Calculated properties

* a free-standing (001) film of 6 cation layers cut from polar orthorhombic (Pca21) Hf0.5Zr0.5O2, polar axis c, Hf and Zr in alternate planes, with 1 × (O replaced by NH) on each face per 26 Å² cell, faces named by its polarization as cut: one-shot HSE06 on r2SCAN+rVV10 orbitals and geometries (remark: not checked against measurements) parent bulk phase energy with the monoclinic (P21/c) bulk set to zero 66.7 meV per cation
* the reaction Mo(NH2)Cl* → Mo(HCl)(NH)* on Mo/N-terminated β-Mo2N(001): harmonic transition-state theory on optB88-vdW//rev-vdW-DF2 (remark: the same calculation in rev-vdW-DF2 missed its lab check on barriers) log10 of the reverse rate constant in s⁻¹ at 300 °C 11.7